{"formula": "ordered In0.75Al0.25As", "sg": "P-43m, cubic", "case": "Mg incorporated on the Al sublattice, ordered alloy", "xc": "r2SCAN+rVV10", "Bader charge of the Mg atom (defect charge -1) [e]": 1.59}
{"formula": "(benzene)(1,3-cyclohexadiene)ruthenium adsorbed on hydroxylated α-Al2O3(0001), with 15.3 bridging OH per nm²", "case": "undissociated, 0.73 molecules/nm²", "xc": "r2SCAN+rVV10", "net Bader charge on the adsorbate [e]": 0.00, "vacuum level shift on adsorption [eV]": 0.13}
{"formula": "zinc-blende ZnSe", "sg": "F-43m, cubic", "case": "Sn incorporated on the Zn sublattice", "xc": "r2SCAN with HSE06 band edges", "remark": "such peaks were too low in GaN", "emission peak if radiative (electron capture at charge +2) [eV]": 0.77}
{"formula": "amorphous SiO2 with 4.1 OH per nm²", "case": "reaction O-H* + HfCl4 → O-HfCl3* + HCl at a full inhibitor layer of butyl(dimethylamino)dimethylsilane (bound by SiMe2(nBu)(NMe2) + H* → SiC6H15* + C2H7N; 2.1 per nm²), 1.45 nm² cell", "xc": "optB88-vdW//r2SCAN+rVV10", "remark": "not checked against measurements; an unconfirmed saddle; one patch of a glass that a learned potential made; the slab has a lower form", "transition-state energy (relative to the separated reactants) [eV]": -0.06, "activation barrier (from the adsorbed state) [eV]": 0.83, "shift of the transition-state energy by the inhibitor (inhibited less uninhibited surface, each at its best site) [eV]": 0.63}
{"formula": "c-elemental silicon", "case": "Mn at an interstitial site, charge +1, spin 2, about C3v symmetry, nucleus: Si with 4 Si at 2.35 to 2.43 Å and 1 Mn at 2.78 Å, 2.78 Å from the atom with the most spin, mean of 3 alike", "xc": "HSE06", "net spin on the atom (in its Voronoi cell) [electrons]": -0.016, "net s spin on the atom (in its PAW sphere) [electrons]": 0.001, "net p spin on the atom (in its PAW sphere) [electrons]": -0.008, "net d spin on the atom (in its PAW sphere) [electrons]": 0.002}
{"formula": "SiH2Cl2 adsorbate on a bare m-ZrO2(-111) slab", "case": "undissociated, 0.75 molecules/nm²", "xc": "RPA@PBEsol//r2SCAN+rVV10", "remark": "not checked against measurements; at best metastable, as a reacted form is lower in r2SCAN+rVV10", "adsorption energy (negative if bound) [eV]": -1.23}
{"formula": "monoclinic ZrO2, space group P21/c, with Sc on 6.25% and V on 6.25% of cation sites", "case": "fully relaxed, single Zr28Sc2V2O64 SQS", "xc": "r²SCAN", "remark": "not checked against measurements", "shortest edge of the pseudocubic cell [Å]": 5.126, "middle edge of the pseudocubic cell [Å]": 5.180, "longest edge of the pseudocubic cell [Å]": 5.358}
{"formula": "F⁻ + SF3⁺ ion-pair channel of gas-phase SF4 under electron impact", "xc": "CCSD(T)//ωB97X-D3(BJ)", "remark": "not checked against measurements", "thermochemical threshold energy at 0 K [eV]": 8.95}
{"formula": "(110) face of zinc-blende ZnS covered with one H2S per outermost zinc atom, with one in three molecules dissociated into SH and H", "case": "band of the S-H stretch of SH2 bonded to Zn (the 3rd highest in wavenumber of 6 such; one mode per cell), supercell cross-section 1.2 nm²", "xc": "GGA-PBEsol", "harmonic wavenumber [cm-1]": 2136}
{"formula": "fluorinated anatase TiO2(001), with 4.7 terminal F per nm²", "case": "etch step HF(g) → F (on 1 Ti) + H (on 1 O) (HF splitting its H-F bond, starting over Ti and O), 1.28 nm^2 surface supercell", "xc": "transition-state theory on HSE06-D3(BJ)//r2SCAN+rVV10", "remark": "not checked against measurements", "log10 of the rate of crossing the barrier in s⁻¹ (from the gas at 1 Torr, per free site, 250 °C)": 4.3, "log10 of the rate of crossing the barrier in s⁻¹ (from the gas at 1 Torr, per free site, 600 °C)": 3.9, "log10 of the rate constant of crossing the barrier in s⁻¹ (from the adsorbed state, 25 °C)": 10.8, "log10 of the rate constant of crossing the barrier in s⁻¹ (from the adsorbed state, 250 °C)": 11.5}
{"formula": "In-Ga-Zn oxide (amorphous, 5:1:6 metal atomic ratio)", "case": "Ga atom (bonded to 5 O; 3.97 Å from the defect) at interstitial H (charge -1; as a hydroxyl; nearest metals Zn at 2.1 Å, In at 2.4 Å, Zn at 2.5 Å, Zn at 2.6 Å and Zn at 2.9 Å)", "xc": "LAK on r2SCAN geometries", "remark": "such values missed their lab check; a learned potential made the glass; the structure isn't a minimum in HSE06; it may ionize in a larger cell; metals trap two of the electrons, and in HSE06 such forms are almost never as stable as charge +1; includes a lasting rearrangement of the glass", "quadrupole coupling C_Q of ⁷¹Ga [MHz]": 10.2}
{"formula": "AlH3Cl* → AlH2Cl* + H* on the Al-terminated θ-CuAl2(001) surface", "xc": "rev-vdW-DF2", "remark": "this method puts whole depositions too far uphill", "reaction energy (each species adsorbed separately) [eV]": 0.28}